Computed values

- ZrSi2 (Cmcm), C49 structure, axes c < a < b, in tension along [010], other stresses relaxed: r²SCAN (remark: this method missed its lab check) ideal tensile strength (first maximum of the true stress) 19.0 GPa, ideal strength normalized by Young's modulus 0.120
- TaSi₂ (P6₂22), C40 structure, uniaxial tension along [0001], all other stress components relaxed: RPBE (remark: the same calculation in r2SCAN missed its lab check; in r2SCAN an instability sets in before the peak) ideal tensile strength (first maximum of the true stress) 33.8 GPa
- Mo (Im3̄m), ordered alloy with Ga on 1 of 16 Mo sites, charge-neutral Mo₁₅Ga cell with Pm-3m symmetry, uniaxial tensile loading along [100], all other stress components relaxed to zero: RPBE (remark: not checked against measurements; earlier instabilities weren't tested) ideal tensile strength (first maximum of the true stress) 22.3 GPa, ε_eng at peak tensile stress 12.5 %, change in ideal tensile strength relative to the pure host -18.6 %
- Σ51 (551)[1-10] symmetric tilt grain boundary in fcc Cu, tension normal to the boundary at 0 K, lateral lattice fixed, 48-site bicrystal, minimum width 2.5 Å, boundary spacing 12 Å, 450 eV cutoff: RPBE (remark: not checked against measurements; a rearranged structure's, as its atoms slid first; usually a few % past an instability) ideal tensile strength (maximum normal stress) 14.5 GPa
- W (Im3̄m), ordered alloy with Ru on 1 of 16 W sites, charge-neutral W₁₅Ru cell with Pm-3m symmetry, uniaxial tensile loading along [100], all other stress components relaxed to zero: GGA-PBEsol (remark: not checked against measurements; earlier instabilities weren't tested) ideal tensile strength (first maximum of the true stress) 25.9 GPa, ε_eng at peak tensile stress 12.5 %, change in ideal tensile strength relative to the pure host -13.3 %
- GaSb (F-43m), in tension along [221], other stresses relaxed: RPBE (remark: the same calculation in r2SCAN missed its lab check) ideal tensile strength (first maximum of the true stress) 7.28 GPa
- ZnSe (F4̄3m), [111] tensile deformation with full transverse and shear relaxation: GGA-PBEsol (remark: the same calculation in r2SCAN missed its lab check) ideal tensile strength (first maximum of the true stress) 10.6 GPa
- Sb2Te3 (R-3m), tetradymite structure, in tension along [2-1-10], other stresses relaxed: optB88-vdW (remark: the same calculation in r2SCAN+rVV10 missed its lab check; in r2SCAN+rVV10 an instability sets in before the peak) ideal tensile strength (first maximum of the true stress) 6.08 GPa
- NbAl3 (I4/mmm), D022 structure, in tension along [001], other stresses relaxed: RPBE (remark: the same calculation in r2SCAN missed its lab check; in r2SCAN an instability sets in before the peak) ideal tensile strength (first maximum of the true stress) 28.2 GPa
- AlN (P6₃mc), ordered alloy with Te on 1 of 8 N sites, wurtzite, charge-neutral Al₈N₇Te supercell, space group P3m1, uniaxial tension along [0001], other stress components relaxed: GGA-PBEsol (remark: not checked against measurements; the structure may change to another form before the highest stress; earlier instabilities weren't tested; the guest probably rearranges at a first, lower peak) ideal tensile strength (a later, higher peak of the true stress) 23.7 GPa